Calculated properties

DFT (r2SCAN) run on near-interface oxygen vacancy in a-SiO₂/a-InGaZnO₄, structural model 2, 2.3 Å into the amorphous InGaZnO4 from interface 1 (remark: one site in one model; one charge is only metastable; the defect moves or rebonds away from this site; an unsure charge correction; a lower structure may be missing; the same calculation in HSE06 missed its lab check) finished: E_t − E_v (+2/+1), a-InGaZnO₄ = 3.45 eV